Computed values

According to r2SCAN meta-GGA, LiHgZn2F8 (Cmmm) has a Néel temperature of 17 K, a mean-field critical temperature of 44 K, an asymptotic Curie temperature of -40 K, a spin wave (SW) bandwidth W_SW of 23 meV and a maximum magnon velocity of 21 km s⁻¹.
According to r2SCAN+rVV10, Y6SnGe2Se3 (C2/m) has a reflectivity at 450 nm of 34 %, a reflectivity at 550 nm of 35 %, a reflectivity at 633 nm of 36 % and a reflectivity at 650 nm of 37 %.
According to r2SCAN meta-GGA, Ta2W3 (P4/mmm) has a shortest W–W bond length of 2.75 Å and a shortest Ta–W bond length of 2.78 Å.
According to r2SCAN meta-GGA, K2Na2Nd4Nb2O13 (C2/c) has an electric field gradient (EFG) V_zz at potassium nuclei of 1.11 ×10²¹ V/m², an asymmetry parameter of the electric field gradient at K of 0.75, a magnitude of C_Q(K) of 1.62 MHz, a highest zero-field quadrupole resonance frequency of the K nuclei of 0.882 MHz, an electric field gradient (EFG) V_zz at sodium nuclei of 0.64 ×10²¹ V/m² and an asymmetry parameter of the electric field gradient at Na of 0.09.